{"compound": "GdH3O3", "space_group": "P63/m", "system": "+1% biaxial strain in the (0001) plane", "method": "GGA-PBE", "lattice strain perpendicular to the (0001) planes [%]": -0.663}
{"compound": "ordered KTa0.5Nb0.5O3", "space_group": "R3m", "system": "(0001) biaxial strain, ε = +2.25%", "method": "GGA-PBE", "lattice strain perpendicular to the (0001) planes [%]": -0.940}
{"compound": "TaMoSSe3", "space_group": "P3m1", "system": "+2% biaxial strain in the (0001) plane", "method": "PBE+D3(BJ)", "lattice strain perpendicular to the (0001) planes [%]": -0.620}
{"compound": "CrSSe", "space_group": "P3m1", "system": "(0001) biaxial strain, ε = +1%", "method": "rev-vdW-DF2", "lattice strain perpendicular to the (0001) planes [%]": -0.972}
{"compound": "SbBN2", "space_group": "R3m", "system": "(0001) biaxial strain, ε = -2.4%", "method": "GGA-PBEsol", "lattice strain perpendicular to the (0001) planes [%]": 0.327}
{"compound": "InGa2N3", "space_group": "R3", "system": "-2.4% biaxial strain in the (0001) plane", "method": "GGA-PBE", "lattice strain perpendicular to the (0001) planes [%]": 1.325}
{"compound": "Li3Al2", "space_group": "R-3m", "system": "(0001) biaxial strain, ε = +3%", "method": "GGA-PBEsol", "lattice strain perpendicular to the (0001) planes [%]": -0.130}
{"compound": "La2NiZnS6", "space_group": "R-3", "system": "(0001) biaxial strain, ε = +2%", "method": "GGA-PBE", "lattice strain perpendicular to the (0001) planes [%]": -2.317}
{"compound": "NiZnInBi", "space_group": "P3m1", "system": "(0001) biaxial strain, ε = +1%", "method": "GGA-PBEsol", "lattice strain perpendicular to the (0001) planes [%]": -0.669}
{"compound": "Al5InSb6", "space_group": "P31m", "system": "(0001) biaxial strain, ε = +1%", "method": "LDA", "lattice strain perpendicular to the (0001) planes [%]": -0.491}
{"compound": "Ga2AlAs3", "space_group": "P3m1", "system": "-1.2% biaxial strain in the (0001) plane", "method": "GGA-PBEsol", "lattice strain perpendicular to the (0001) planes [%]": 0.512}
{"compound": "TaMoCo6", "space_group": "P-6m2", "system": "(0001) biaxial strain, ε = -0.75%", "method": "GGA-PBEsol", "lattice strain perpendicular to the (0001) planes [%]": 0.465}
{"compound": "smithsonite (zinc carbonate)", "space_group": "R-3c", "system": "(0001) biaxial strain, ε = +0.5%", "method": "GGA-PBEsol", "lattice strain perpendicular to the (0001) planes [%]": -0.523}
{"compound": "Bi3SbTe6", "space_group": "R3m", "system": "(0001) biaxial strain, ε = +2%", "method": "PBE+D3(BJ)", "lattice strain perpendicular to the (0001) planes [%]": -2.168}
{"compound": "Ni3TeO6", "space_group": "R3", "system": "+1% biaxial strain in the (0001) plane", "method": "GGA-PBEsol", "lattice strain perpendicular to the (0001) planes [%]": -1.079}
{"compound": "Hf3VS8", "space_group": "P-3m1", "system": "(0001) biaxial strain, ε = -2%", "method": "rVV10", "lattice strain perpendicular to the (0001) planes [%]": 1.217}
{"compound": "CoAsO3", "space_group": "R3c", "system": "(0001) biaxial strain, ε = +2%", "method": "GGA-PBEsol", "lattice strain perpendicular to the (0001) planes [%]": -1.684}
{"compound": "tantalum phosphide (TaP)", "space_group": "P-6m2", "system": "(0001) biaxial strain, ε = +2.4%", "method": "GGA-PBE", "lattice strain perpendicular to the (0001) planes [%]": -1.634}
{"compound": "wurtzite GaN", "space_group": "P63mc", "system": "+3% biaxial strain in the (0001) plane", "method": "GGA-PBE", "lattice strain perpendicular to the (0001) planes [%]": -1.296}
{"compound": "ordered Cd0.5Hg0.5S0.5Se0.5", "space_group": "P3m1", "system": "(0001) biaxial strain, ε = +1%", "method": "LDA", "lattice strain perpendicular to the (0001) planes [%]": -0.959}
{"compound": "ordered Ta0.5Nb1.5CN", "space_group": "R-3m", "system": "(0001) biaxial strain, ε = +0.8%", "method": "GGA-PBE", "lattice strain perpendicular to the (0001) planes [%]": -0.701}
{"compound": "TaNbCN", "space_group": "P-6m2", "system": "-1% biaxial strain in the (0001) plane", "method": "GGA-PBEsol", "lattice strain perpendicular to the (0001) planes [%]": 0.331}
{"compound": "TiSn2S6", "space_group": "P-3m1", "system": "(0001) biaxial strain, ε = -1.2%", "method": "PBE+D3(BJ)", "lattice strain perpendicular to the (0001) planes [%]": 0.810}
{"compound": "Ni6BSi2", "space_group": "P-62m", "system": "+1% biaxial strain in the (0001) plane", "method": "GGA-PBE", "lattice strain perpendicular to the (0001) planes [%]": -1.631}
{"compound": "tungsten phosphide (WP)", "space_group": "P-6m2", "system": "(0001) biaxial strain, ε = +3%", "method": "GGA-PBEsol", "lattice strain perpendicular to the (0001) planes [%]": -1.988}
{"compound": "ordered MgSe0.25Te0.75", "space_group": "P3m1", "system": "(0001) biaxial strain, ε = +0.5%", "method": "GGA-PBE", "lattice strain perpendicular to the (0001) planes [%]": -0.429}
{"compound": "La2PbSnO6", "space_group": "R-3", "system": "(0001) biaxial strain, ε = +1%", "method": "GGA-PBEsol", "lattice strain perpendicular to the (0001) planes [%]": -0.695}
{"compound": "MgCd5S3Se3", "space_group": "P3m1", "system": "-1.5% biaxial strain in the (0001) plane", "method": "GGA-PBE", "lattice strain perpendicular to the (0001) planes [%]": 1.279}
{"compound": "ordered MoS0.5SeTe0.5", "space_group": "P3m1", "system": "(0001) biaxial strain, ε = +1.5%", "method": "PBE+D3(BJ)", "lattice strain perpendicular to the (0001) planes [%]": -0.583}
{"compound": "HfZrTiN3", "space_group": "P3m1", "system": "(0001) biaxial strain, ε = +0.75%", "method": "GGA-PBE", "lattice strain perpendicular to the (0001) planes [%]": -0.595}
{"compound": "Cu6ZnGe", "space_group": "P-6m2", "system": "(0001) biaxial strain, ε = -1.6%", "method": "GGA-PBEsol", "lattice strain perpendicular to the (0001) planes [%]": 1.136}
{"compound": "ordered PbSe0.5Te0.5", "space_group": "R-3m", "system": "(0001) biaxial strain, ε = +0.5%", "method": "GGA-PBE", "lattice strain perpendicular to the (0001) planes [%]": -0.504}